DFT results

Formula	Symmetry	System	Theory	Result
trigonal Ag1 Pd2 Se3	P-3m1, trigonal	-	r²SCAN	density 7.52 g cm⁻³; formation energy with respect to competing phases 2 meV/atom; cohesive energy per atom 3.43 eV per atom
Cs2WO4	Pnma	-	a fit to the RPA's screening (on r²SCAN's bands)	range-separation parameter μ 1.29 Å⁻¹
MgTiIn2	P4/mmm	(103) surface	r²SCAN+rVV10	E_surf 1.0 J/m²
cubic Al1 Nb6 Sb1	Pm-3, cubic	-	r²SCAN	average volume per atom 18 Å³ per atom
rhombohedral Al2 O4 Zn1	R-3, rhombohedral	(11-20) slab	r²SCAN	E_surf 1.4 J/m²
Sc5O5N	C2/m	-	r²SCAN	average volume per atom 12 Å³ per atom
triclinic Mn3 Na2 O7	P-1, triclinic	(1-10) slab	r²SCAN	E_surf 0.7 J/m²
tetragonal Ca2 Ho1 Zn3	P4/mmm, tetragonal	(111) slab	r²SCAN	E_surf 0.9 J/m²